Within r2SCAN meta-GGA, C14 Laves phase KAu2 is found to have a shear modulus of 25 GPa and a Young's modulus of 66 GPa.

rhombohedral ordered Sn0.2Ge0.8Te0.8Se0.2 [#160] was studied in r2SCAN+rVV10, where its shear modulus equals 27 GPa and its Young's modulus equals 65 GPa.

hexagonal CsHoO2 [#194] was studied in r2SCAN meta-GGA, where its shear modulus equals 46 GPa and its Young's modulus equals 118 GPa.

Within r2SCAN+U, monoclinic nickel metasilicate (NiSiO3) [#15] is found to have a shear modulus of 61 GPa and a Young's modulus of 157 GPa.

W2O5 [P2/m] was studied in r2SCAN+U, where its shear modulus equals 80 GPa and its Young's modulus equals 214 GPa.

Fe8Si [I4/mmm] was studied in r2SCAN meta-GGA, where its shear modulus equals 34 GPa and its Young's modulus equals 95 GPa.

Within r2SCAN+rVV10, monoclinic ordered MgSnAs0.5P1.5 [#5] is found to have a shear modulus of 28 GPa and a Young's modulus of 73 GPa.

Within r2SCAN meta-GGA, PbSn3O8 [Immm] is found to have a shear modulus of 84 GPa and a Young's modulus of 219 GPa.

Sc2Te3 [C2/m] was studied in r2SCAN+rVV10, where its shear modulus equals 29 GPa and its Young's modulus equals 70 GPa.

Within r2SCAN+U, black dioptase (copper(II) metasilicate) [#148] is found to have a shear modulus of 35 GPa and a Young's modulus of 93 GPa.

orthorhombic Gd3FeO6 [#36] was studied in r2SCAN+U, where its shear modulus equals 60 GPa and its Young's modulus equals 159 GPa.

Within r2SCAN meta-GGA, orthorhombic Nb4InC2 [#63] is found to have a shear modulus of 88 GPa and a Young's modulus of 232 GPa.

In the lab, CaSO4 (anhydrite, Cmcm) shows a shear modulus of 29.3 GPa (298 K, Voigt-Reuss-Hill average) and a Young's modulus of 79 GPa. Within r2SCAN meta-GGA, monazite-type anhydrous calcium sulfate is found to have a shear modulus of 38 GPa and a Young's modulus of 97 GPa.

Cd3Ga2Ge3O12 [Ia-3d] was studied in r2SCAN meta-GGA, where its shear modulus equals 71 GPa and its Young's modulus equals 184 GPa.

orthorhombic LiPbHoSe3 [#62] was studied in r2SCAN+rVV10, where its shear modulus equals 28 GPa and its Young's modulus equals 71 GPa.

Within r2SCAN meta-GGA, Ta3Cr8Al [P3m1] is found to have a shear modulus of 93 GPa and a Young's modulus of 246 GPa.